{"formula": "WTiO5", "sg": "Amm2, #38", "case": "+3.6% (001) biaxial strain", "xc": "DFT (PBEsol)", "elastic strain energy [meV/atom]": 50.32, "half-trace of the in-plane stress tensor (compression negative) [GPa]": 16.48}
{"formula": "Al3Rh", "sg": "Pm-3m, #221", "case": "+1% strain applied along the [111] axis", "xc": "DFT (PBE)", "average DOS within approximately ±0.2 eV of the Fermi level [states/eV per atom]": 0.327, "mean carrier speed at the Fermi energy [10⁵ m/s]": 6.016, "elastic strain energy [meV/atom]": 0.513, "applied uniaxial stress (σ > 0 for tension) [GPa]": 1.102}
{"formula": "Pt2Nb", "sg": "Immm, #71", "case": "keeping the VPt2 lattice", "xc": "DFT (PBEsol)", "theoretical band gap [eV]": 0.0}
{"formula": "ordered Cd0.8Hg0.2Se", "sg": "I-4, #82", "xc": "Stillinger-Weber (force field)", "Hill shear modulus [GPa]": 28.42, "VRH-averaged elastic modulus E [GPa]": 72.36, "elastic stiffness constant C11 [GPa]": 87.09, "elastic stiffness constant C12 [GPa]": 34.39, "elastic stiffness constant C13 [GPa]": 37.94, "elastic stiffness constant C33 [GPa]": 83.53}
{"formula": "CaMo6S8", "sg": "R-3, #148", "xc": "GFN1-xTB (tight binding)", "volume per atom [A^3/atom]": 18}
{"formula": "Li2AuAsTe4", "sg": "P-42m, #111", "xc": "DFT (PBEsol)", "theoretical band gap [eV]": 0.0}
{"formula": "MoZrN2", "sg": "P-6m2, #187", "xc": "PET-OMAD-S (machine-learned potential)", "remark": "without LO-TO splitting", "highest phonon wavenumber at q = 0 (without LO–TO splitting) [cm-1]": 619}
{"formula": "Fe3Co4Ni5", "sg": "Pmm2", "xc": "DFT (PBEsol)", "unit cell dimension a [Å]": 3.483, "b [Å]": 3.484, "c [Å]": 10.45, "density [g/cc]": 9.123, "average nearest-neighbour interatomic distance [Å]": 2.453, "shortest Fe–neighbor distance in the first coordination shell [Å]": 2.443}
{"formula": "SrB6", "sg": "Pm-3m, #221", "case": "-0.8% strain applied along the [110] axis", "xc": "DFT (PBEsol)", "density [g/cc]": 3.492, "average nearest-neighbour interatomic distance [Å]": 1.884, "shortest B–neighbor distance in the first coordination shell [Å]": 1.688, "maximum first-shell B–neighbour separation r_max [Å]": 1.756, "average lateral strain [%]": 0.213, "lab value": "unstrained SrB6 (Pm-3m): density = 3.39 g/cm³ (288 K)"}
{"formula": "ZrS2", "sg": "P-3m1, #164", "xc": "PBE+D3(BJ)", "density [g/cc]": 3.942, "average nearest-neighbour interatomic distance [Å]": 2.557, "unit cell dimension a [Å]": 3.635, "c [Å]": 5.720, "mean S-site bond distance (CN = 3) [Å]": 2.557, "lab value": "density = 3.87 g/cm³ (hexagonal), a = 3.665, c = 5.835 Å"}
{"formula": "AgLiBaGeSe4", "sg": "I-4, #82", "case": "+3% strain along [001], no Poisson relaxation", "xc": "DFT (PBEsol)", "theoretical lowest direct bandgap [eV]": 0.716}
{"formula": "GeSi4C7", "sg": "P-6", "case": "+1.5% shear strain between [11-20] and [1-100]", "xc": "PBE+D3(BJ)", "theoretical band gap [eV]": 0.3}